Simulation summary

reaction 2 RuCp2(g) + 9 SiH2Cl2(g) → Ru2Si3(s) + 4 CpH(g) + 6 SiHCl3(g) + 4 H2(g)
functional: ωB97M-V with measured sublimation enthalpies and rev-vdW-DF2's formation energy of the solid
remark: this method missed its lab check
ΔH_rxn(298 K): -3.48 eV

gas-to-solid reaction forming one WSi2(s) from W(C6H6)2(g) and 4 SiH3Cl(g), with 2 SiCl2(g), 6 C2H2(g) and 6 H2(g) as by-products
functional: ωB97M(2) with measured sublimation enthalpies and rev-vdW-DF2's formation energy of the solid
remark: the same calculation in ωB97M-V missed its lab check
ΔH_rxn(298 K): 12.75 eV

reaction Mo((CH3)3CN)2(N(CH3)2)2(g) + 3/2 CH3OH(g) → Mo(s) + 4 HCN(g) + 3/2 CO(g) + 8 CH4(g)
functional: ωB97M(2) with measured sublimation enthalpies
remark: the same calculation in ωB97M-V missed its lab check
ΔH_rxn(298 K): 1.87 eV

reaction Ni(iPr-amd)2(g) + 2/3 Si3H8(g) → NiSi2(s) + 2 CH3CH(CH3)NCCH2(g) + 2 CH3CN(g) + C2H2(g) + 20/3 H2(g), iPr-amd: N,N'-diisopropylacetamidinate
functional: ωB97M-V with measured sublimation enthalpies and rev-vdW-DF2's formation energy of the solid
remark: this method missed its lab check
ΔH_rxn(298 K): 5.98 eV